Computed values

With HSE06 on r2SCAN geometries, we obtain for the 24 Zn atoms in amorphous In-Ga-Zn oxide (In:Ga:Zn = 5:1:3) (defect-free, quenched sample 5) (remark: such values missed their lab check; a learned potential made the glass) a mean size of the quadrupole coupling C_Q of ⁶⁷Zn (over all) of 20.7 MHz, a mean size of the quadrupole coupling C_Q of ⁶⁷Zn (over the 17 bonded to 4 O) of 21.6 MHz and a mean size of the quadrupole coupling C_Q of ⁶⁷Zn (over the 7 bonded to 5 O) of 18.6 MHz.